DFT results

BaSrF$_{2}$ (R-3m, No. 166) was studied in GGA-PBEsol, where its lowest Γ-point phonon frequency excluding acoustic modes (imaginary reported as negative) equals 72.10 cm-1.
RuRh$_{3}$ (I4/mmm, No. 139) was studied in GGA-PBEsol, where its lowest Γ-point phonon frequency excluding acoustic modes (imaginary reported as negative) equals 178.4 cm-1.
YTi$_{2}$Rh$_{3}$ (P4/mmm, No. 123) was studied in GGA-PBEsol, where its lowest Γ-point phonon frequency excluding acoustic modes (imaginary reported as negative) equals 72.38 cm-1.
Within PET-OMat-S (machine-learned potential), Fe$_{5}$CoNi$_{4}$ (P4/mmm, No. 123) is found to have a lowest Γ-point phonon frequency excluding acoustic modes (imaginary reported as negative) of 63.64 cm-1.
MgTiZn$_{2}$ (Fm-3m, No. 225) was studied in PET-MAD-S 1.6 (machine-learned potential), where its lowest Γ-point phonon frequency excluding acoustic modes (imaginary reported as negative) equals 125.3 cm-1.
Fe6PdNi5 (Cmmm) was studied in GGA-PBEsol, where its lowest Γ-point phonon frequency excluding acoustic modes (imaginary reported as negative) equals 136.2 cm-1.
BiTeSe$_{4}$ (P2/m, No. 10) was studied in DFT-LDA, where its lowest Γ-point phonon frequency excluding acoustic modes (imaginary reported as negative) equals 47.65 cm-1.
Within GGA-PBEsol, Ta$_{5}$Cu$_{4}$Ge$_{4}$ (I4/m, No. 87) is found to have a lowest Γ-point phonon frequency excluding acoustic modes (imaginary reported as negative) of 79.59 cm-1.
Y$_{3}$FeAl$_{3}$Sn$_{2}$ (P-62m, No. 189) was studied in PET-OMat-S (machine-learned potential), where its lowest Γ-point phonon frequency excluding acoustic modes (imaginary reported as negative) equals 100.8 cm-1.
Within GGA-PBEsol, MgLa$_{2}$NbO$_{6}$ (R-3, No. 148) is found to have a lowest Γ-point phonon frequency excluding acoustic modes (imaginary reported as negative) of 41.29 cm-1.
Ti$_{2}$TaMo$_{3}$ (P4mm, No. 99) was studied in GGA-PBEsol, where its lowest Γ-point phonon frequency excluding acoustic modes (imaginary reported as negative) equals 45.74 cm-1.
Within PET-MAD-S 1.6 (machine-learned potential), VHf3NbC5 (Imm2) is found to have a lowest Γ-point phonon frequency excluding acoustic modes (imaginary reported as negative) of 88.83 cm-1.
Within GGA-PBEsol, Mg$_{2}$Pd$_{3}$Sn (P-3m1, No. 164) is found to have a lowest Γ-point phonon frequency excluding acoustic modes (imaginary reported as negative) of 85.98 cm-1.
Within PET-OMat-S (machine-learned potential), TiRhCoZn (F-43m, No. 216) is found to have a lowest Γ-point phonon frequency excluding acoustic modes (imaginary reported as negative) of 201.9 cm-1.
Within PET-OMat-S (machine-learned potential), Au$_{2}$Cu$_{3}$In (P-62m, No. 189) is found to have a lowest Γ-point phonon frequency excluding acoustic modes (imaginary reported as negative) of 66.92 cm-1.
La$_{2}$CuSi$_{2}$ (C2/m, No. 12) was studied in GGA-PBEsol, where its lowest Γ-point phonon frequency excluding acoustic modes (imaginary reported as negative) equals 64.61 cm-1.